DFT results

At the HSE06 ΔSCF on r2SCAN+rVV10 geometries level, a surface Al atom (bonded to 5 O, and to O of the adsorbate; 2.0 Å below the adsorbate-free surface's top heavy atom) beside intact adsorbed Ti(OiPr)4 on a-Al₂O₃ (7.2 OH/nm²) (surface concentration Γ = 0.45 nm⁻²) (remark: its lab check passed, but had no case like this; one small patch, and a learned potential made the glass; the surface is metastable, as it has a lower form; its calibration, in a metal, may not carry over; a bond of the surface opens) shows an Al 2p3/2 binding energy (referenced to the vacuum level of the adsorbate-free surface, calibrated to one measured line) of 79.79 eV.

According to PBEsol ΔSCF on r2SCAN+rVV10 geometries, a surface Al atom (bonded to 3 N, and to C of the adsorbate; 0.1 Å above the adsorbate-free surface's top heavy atom) beside reacted AlEt3 (split into C4H10Al (on Al and N) and C2H5 (on Al)) on pristine AlN(101̄0) (surface concentration Γ = 1.08 nm⁻²) (remark: its lab check passed, but had no case like this; its calibration, in a metal, may not carry over; other products may be lower) has an Al 2p3/2 binding energy (referenced to the vacuum level of the adsorbate-free surface, calibrated to one measured line) of 77.45 eV.

According to r2SCAN ΔSCF on r2SCAN+rVV10 geometries, an Al atom (in C4H10AlO; bonded to O and C, and to 2 Al of the surface) of the adsorbed product of the step AlMe2(OiPr) → AlMe(OiPr)* + Me* on clean Al(111) surface (surface concentration Γ = 0.91 nm⁻²) (remark: its lab check passed, but had no case like this; the product may have lower forms) has an EB(Al 2p3/2) (EF = 0, calibrated to one experimental line) of 72.96 eV, an Al 2p3/2 core-level shift with respect to the substrate line of 0.31 eV, an Al 2p3/2 initial-state shift vs. the substrate line of 0.00 eV and a final-state relaxation term in BE(Al 2p3/2) − BE(substrate Al 2p3/2) of 0.31 eV.